DFT results

We ran r²SCAN on MnP-type PdSi(010) with one adsorbed F atom per cell (137 Å² surface cell) and found that its mean interatomic distance of bonded Si–F pairs linking added atoms and substrate is 1.61 Å. We ran r²SCAN on C54 TiSi2(001) with 8.3 F atoms per nm², deposited at random and annealed (mean of 2 samples, 157 Å² surface cell, with a the shortest axis and c the longest) (remark: the bare face reconstructs in this cell) and found that its mean interatomic distance of bonded Si–F pairs linking added atoms and substrate is 1.66 Å and its mean interatomic distance of bonded Ti–F pairs linking added atoms and substrate is 1.92 Å.